DFT results

| Compound | Space group | System | Functional | Calculated smallest valence-to-conduction band gap at the same k-point [eV] | lab value |
|---|---|---|---|---|---|
| chalcopyrite ZnGeAs2 | #122 | - | HSE06@PBE | 0.914 | band gap = 1.15 eV (chalcopyrite, 300 K) |
| hexagonal ordered W0.5Mo0.5SeTe | #187 | - | hybrid DFT (HSE06) | 1.083 | - |
| Sn2S3O12 | R-3 | -2% biaxial strain in the (0001) plane | rev-vdW-DF2 | 2.899 | - |
| GeSi7C8 | P3m1 | +1% uniaxial strain along [0001] | PBE0@PBE | 5.027 | - |